NbNi5 (Cmmm) | HSE06 | calculated bandgap energy: 0.00 eV
Ga3Al2AsSb4 (Imm2) | TASK | calculated minimum vertical band gap: 1.104 eV
BaO (P42/mnm) | LDA | calculated minimum vertical band gap: 1.690 eV [experimental value: BaO (NaCl type, Fm-3m): smallest direct gap 3.98 eV (single crystal, 2 K, direct gap at X point)]
NaLuRuH6 (F-43m) | r2SCAN | calculated minimum vertical band gap: 3.043 eV
Mg2Sn4Te2SSe3 (Cm) | PBEsol (remark: without LO-TO splitting) | ω_max(Γ): 244 1/cm
CaMgPd2Si2 (P-3m1) | GAM (remark: without LO-TO splitting) | ω_max(Γ): 329 1/cm
BaPtBiO6 (P312), uniaxial [11-20] strain of +1% | MACE-MPA-0 (machine-learned potential) | cell volume per atom: 17.3 Å³/atom
Ti5Pd (Cmmm) | PBEsol | density of states N(E) averaged over approximately EF ± 0.2 eV: 1.354 states/eV per atom | Hill shear modulus: 34.08 GPa | Hill Young's modulus EH: 94.21 GPa | Poisson's ratio (Voigt–Reuss–Hill average): 0.382 | longitudinal sound velocity vl (polycrystalline): 5.455 km/s | polycrystalline shear wave velocity: 2.384 km/s
ZnTlAlS4 (I-4) | PET-OMAD-S (machine-learned potential) | ΔHf: -0.66 eV atom⁻¹
In3AlP3As (Amm2), (010) biaxial strain, ε = -1.2% | SCAN+rVV10 | calculated minimum vertical band gap: 1.367 eV
Na5F4Br (I4/m) | r2SCAN | ΔHf: -2.62 eV atom⁻¹
Ga2SbTe4 (I4/m) | LDA (remark: doubtful: it includes the strain energy of another functional's geometry) | ΔHf: -0.09 eV atom⁻¹
Ta2GaC MAX phase (P63/mmc), +2.4% (0001) biaxial strain, out-of-plane dimension fixed | HSE06 | density of states N(E) averaged over approximately EF ± 0.2 eV: 0.334 states/eV per atom | E(ε) − E(0): 22.46 meV/atom | average in-plane stress (σxx + σyy)/2 (tensile > 0): 9.737 GPa
NaCaLaF6 (P3), -3% (0001) biaxial strain, out-of-plane dimension fixed | r2SCAN | E(ε) − E(0): 13.80 meV/atom | average in-plane stress (σxx + σyy)/2 (tensile > 0): -5.945 GPa
TiAuGa (F-43m), lattice parameters set to HfAuGa values | GW (G0W0 from r²SCAN) | calculated bandgap energy: 0.68 eV
Ni3PdC (Pm-3m) | PBEsol | density of states N(E) averaged over approximately EF ± 0.2 eV: 1.249 states/eV per atom
Cd2SiTe4 (I-42m) | PET-MAD-S 1.6+D3(BJ) (machine-learned potential) | cell volume per atom: 33.8 Å³/atom
C3S2 (Cmce), pressure: 0.5 GPa | r²SCANh | calculated bandgap energy: 2.64 eV
RuN2 (Pnnm), uniaxial [001] strain of +4.5% | PET-OMAD-S (machine-learned potential) | E(ε) − E(0): 14.71 meV/atom | uniaxial stress (+ tensile, − compressive): 11.45 GPa
Na3HF2 (Immm), uniaxial [001] strain of -1.6% | GW (G0W0 from r²SCAN) | calculated minimum vertical band gap: 9.389 eV
Cs4Au2BiSb (Amm2) | PET-OMat-S (machine-learned potential) (remark: without LO-TO splitting) | ω_max(Γ): 155 1/cm
LaAgInGa2 (C2) | HSE06 | cell volume per atom: 22.4 Å³/atom
ZnLaPt2Al2 (P-3m1), lattice parameters set to MgLaPt2Al2 values | r2SCAN | average nearest-neighbor distance: 2.711 angstrom | average distance from the Zn site to its 12 nearest neighbors: 2.847 angstrom
BaScSiF (P4/nmm), +1.5% (100) biaxial strain, out-of-plane dimension fixed | HISS (remark: without LO-TO splitting) | ω_max(Γ): 321 1/cm
ScInW2O8 (P-3m1), pressure: 4 GPa | CAM-B3LYP | calculated minimum vertical band gap: 6.756 eV
Ba2CuZn (R3m) | r²SCAN+SOC | cell volume per atom: 38.0 Å³/atom
GaB2NAs2 (P3m1) | PBEsol | elastic constant C44: 88.10 GPa | Poisson's ratio (Voigt–Reuss–Hill average): 0.193 | longitudinal sound velocity vl (polycrystalline): 7.300 km/s | polycrystalline shear wave velocity: 4.502 km/s | θD from the mean sound velocity: 627.9 K
InGaAlN3 (P3m1) | r2SCAN | mass density: 5.659 g/cm^3 | average nearest-neighbor distance: 1.948 angstrom | lattice parameter a: 3.259 angstrom | cell parameter along the c axis: 8.089 angstrom | average distance from the N site to its 4 nearest neighbors: 2.008 angstrom
TiCd2 (P4/nmm), lattice parameters set to TiAg2 values | PBEsol | ρ(300 K): 29.5 μΩ-cm
Pb2BiNbO6 (P4/mmm) | LDA+SOC | density of states N(E) averaged over approximately EF ± 0.2 eV: 0.294 states/eV per atom
Sr2BiSbO6 (R-3), pressure: 2 GPa | PBEsol (remark: without LO-TO splitting) | ω_max(Γ): 669 1/cm
Ni2Sn3 (P63/mmc) | PBEsol | ΔHf: -0.27 eV atom⁻¹